Formula; System; Method; Remark; Log10 of the net rate per site in s⁻¹, ignoring competing reactions (150 °C); Log10 of the net rate per site in s⁻¹, ignoring competing reactions (250 °C); Log10 of the net rate per site in s⁻¹, ignoring competing reactions (350 °C); Log10 of the net rate per site in s⁻¹, ignoring competing reactions (450 °C)
OH-terminated wz-CoO(0001), 5.7 bridge-bonded OH per nm², a model for cobalt's native oxide; reaction RuCp2 → Ru(C5H5)* + C5H5* (RuCp2 = bis(cyclopentadienyl)ruthenium), 1.40 nm² surface unit cell, gas-phase pressure of 10 Pa; transition-state theory on rev-vdW-DF2//r2SCAN+rVV10; "this method missed its lab check on sticking probabilities; a lower path may exist; the product can fall back, so it assumes a further step that takes 1 s; the saddle covers only part of the step; this method nearly closes the oxide's gap; with estimated vibrations"; -21.7; -20.1; -19.0; -18.1